DFT results

r²SCAN+rVV10 run on LuBr3 (lutetium tribromide) (R-3, No. 148) finished: closest Lu–Br contact distance = 2.74 Å
DFT-r2SCAN run on tetragonal SrCuO2 finished: closest Cu–O contact distance = 1.95 Å, closest Sr–O contact distance = 2.61 Å
r²SCAN+U run on PrVO3 (P2_1/c, No. 14) finished: closest V–O contact distance = 1.98 Å, closest Pr–O contact distance = 2.38 Å
DFT-r2SCAN run on PbZrO3 (lead(II) zirconate) (Pnma, No. 62) finished: closest Zr–O contact distance = 2.10 Å, closest Pb–O contact distance = 2.53 Å
DFT-r2SCAN run on SrIrO4 (C2/c, No. 15) finished: closest Ir–O contact distance = 1.85 Å, closest Sr–O contact distance = 2.47 Å
r²SCAN+rVV10 run on VSe5 (Cmcm, No. 63) finished: shortest Se–Se distance = 2.29 Å, closest V–Se contact distance = 2.58 Å
r²SCAN+U run on Gd2Mo2O7 (I4_1/a, No. 88) finished: closest Mo–O contact distance = 2.01 Å, closest Gd–O contact distance = 2.25 Å
r²SCAN+rVV10 run on In2Se3 (indium sesquiselenide) (C2/m, No. 12) finished: closest In–Se contact distance = 2.51 Å
DFT-r2SCAN run on A-site-ordered BaLaMn2O6 finished: closest Mn–O contact distance = 1.94 Å, closest La–O contact distance = 2.66 Å, closest Ba–O contact distance = 2.76 Å
DFT-r2SCAN run on wolframite indium orthoniobate finished: closest Nb–O contact distance = 1.88 Å, closest In–O contact distance = 2.12 Å
r²SCAN+U run on NiMnIn2O6 (P2_1/c, No. 14) finished: closest Mn–O contact distance = 1.89 Å, closest Ni–O contact distance = 2.02 Å, closest In–O contact distance = 2.14 Å
DFT-r2SCAN run on PrAsSe (P4/nmm, No. 129) finished: shortest As–As distance = 2.85 Å, closest Pr–Se contact distance = 2.98 Å
DFT-r2SCAN run on C40 TaSi2 (P6422) finished: shortest Si–Si distance = 2.55 Å, closest Ta–Si contact distance = 2.60 Å
r²SCAN+rVV10 run on HgCdS2 (Pmn2_1, No. 31) finished: closest Cd–S contact distance = 2.53 Å, closest Hg–S contact distance = 2.55 Å
r²SCAN+U run on alpha-nickel(II) molybdate finished: closest Mo–O contact distance = 1.72 Å, closest Ni–O contact distance = 1.99 Å
DFT-r2SCAN run on α-copper(II) orthoarsenate (P2_1/c, No. 14) finished: closest As–O contact distance = 1.68 Å, closest Cu–O contact distance = 1.92 Å